{"formula": "4H-SiC", "sg": "P63mc", "case": "B on C's site next to P on C's site, 4H polytype, charge +1, spin 1/2, on the quasi-cubic site of C and the quasi-cubic site of C, about C1 symmetry, nucleus: C with 4 Si at 1.88 to 1.90 Å, 3.07 Å from the atom with the most spin", "xc": "HSE06 hybrid DFT", "principal ¹³C hyperfine coupling constant of smallest magnitude [MHz]": 10.4, "¹³C hyperfine tensor eigenvalue with the second-largest absolute value [MHz]": 10.5, "¹³C hyperfine principal value A_zz (largest in magnitude) [MHz]": 34.7, "core-polarization contribution to the ¹³C isotropic hyperfine coupling constant [MHz]": -8.73}
{"formula": "C", "sg": "Fd-3m", "case": "Al on C's site next to interstitial C, charge 0, spin 1/2, about C1 symmetry, nucleus: C with 4 C at 1.48 to 1.60 Å, 2.16 Å from the atom with the most spin", "xc": "HSE06 hybrid DFT", "principal ¹³C hyperfine coupling constant of smallest magnitude [MHz]": 50.0, "¹³C hyperfine tensor eigenvalue with the second-largest absolute value [MHz]": 51.8, "¹³C hyperfine principal value A_zz (largest in magnitude) [MHz]": 68.2, "core-polarization contribution to the ¹³C isotropic hyperfine coupling constant [MHz]": -4.19}